DFT results

Task: estimate the PBEsol result for Ba₃O₂S₇Sc₂Zr in C2/m (remark: doubtful: the cell and its end members may not have kept one structure).
Answer: enthalpy of mixing ΔH_mix from the P3̄m1 end members Ba₃Sc₂ZrO₉ and Ba₃Sc₂ZrS₉ -56.31 meV atom⁻¹